ordered In0.5Ga0.5Sb0.75P0.25 (space group R3m), uniaxial strain ∥ [11-20]: +4.5%, transverse dimensions constant
functional: r²SCAN+D4
uniaxial normal stress (compression negative): 3.752 GPa

SbSI (space group P21/m), -1.5% uniaxial strain along [100], other dimensions held
functional: PET-MAD-S 1.6+D3(BJ) (machine-learned potential)
uniaxial normal stress (compression negative): -0.361 GPa

NiCu4 (space group R-3m), -2.4% uniaxial strain along [0001]
functional: PBEsol
remark: doubtful
uniaxial normal stress (compression negative): -7.067 GPa

Ru2Ni2CuAl5 (space group P2/m), uniaxial strain ∥ [001]: +2.4%, transverse dimensions constant
functional: PBEsol
remark: doubtful
uniaxial normal stress (compression negative): 6.527 GPa

Sc2InGaO6 (space group R3), +2.4% uniaxial strain along [11-20], other dimensions held
functional: PBEsol
uniaxial normal stress (compression negative): 7.220 GPa

Pb3CdSeTe3 (space group Pmmm), ε_[010] = -3.6%, uniaxial
functional: PBE
uniaxial normal stress (compression negative): -4.676 GPa

bismuth antimonide (space group P2_1/m), ε_[001] = -1%, uniaxial
functional: PBE
uniaxial normal stress (compression negative): -0.681 GPa

ordered CdW0.5Mo0.5O4 (space group P2), uniaxial strain ∥ [001]: +2.4%, transverse dimensions constant
functional: PBEsol
uniaxial normal stress (compression negative): 5.125 GPa